Calculated properties

In_1 on W(100) | transition-state theory on r²SCAN+rVV10 (remark: this method missed its lab check on barriers; the program warned about an electronic state; the slab's magnetism may be an artefact) | per-path rate constant for hopping in the lowest-barrier direction at 25 °C: 0.029 s⁻¹ | per-path rate constant for hopping in the lowest-barrier direction at 100 °C: 20 s⁻¹ | per-path rate constant for hopping in the lowest-barrier direction at 250 °C: 34000 s⁻¹ | per-path rate constant for hopping in the lowest-barrier direction at 400 °C: 2.1e+06 s⁻¹
a single W adatom on Cu(111) with Bi in a quarter of its top layer | transition-state theory on r²SCAN+rVV10 (remark: not checked against measurements; the adatom is metastable, as it's lower once it enters or rearranges the surface; functionals disagree on its spin; the added element's arrangement is assumed) | per-path rate constant for hopping in the lowest-barrier direction at 25 °C: 62 s⁻¹ | per-path rate constant for hopping in the lowest-barrier direction at 100 °C: 8800 s⁻¹ | per-path rate constant for hopping in the lowest-barrier direction at 250 °C: 2.5e+06 s⁻¹ | per-path rate constant for hopping in the lowest-barrier direction at 400 °C: 5.7e+07 s⁻¹
single Ta adatom on monolayer h-BN under 1.5% of biaxial tension | transition-state theory on rev-vdW-DF2 with r²SCAN+rVV10's prefactor (remark: the same calculation in r2SCAN+rVV10 missed its lab check on barriers; functionals disagree on its spin; only a scale, as the barrier is under 3 kT) | per-path rate constant for hopping in the lowest-barrier direction at 250 °C: 2.4e+10 s⁻¹ | per-path rate constant for hopping in the lowest-barrier direction at 400 °C: 4.6e+10 s⁻¹
Sb_1 on Mo(100) | transition-state theory on RPBE with PBEsol's prefactor (remark: the same calculation in r2SCAN+rVV10 missed its lab check on barriers) | per-path rate constant for hopping in the lowest-barrier direction at 25 °C: 2.1e-06 s⁻¹ | per-path rate constant for hopping in the lowest-barrier direction at 100 °C: 0.0099 s⁻¹ | per-path rate constant for hopping in the lowest-barrier direction at 250 °C: 150 s⁻¹ | per-path rate constant for hopping in the lowest-barrier direction at 400 °C: 31000 s⁻¹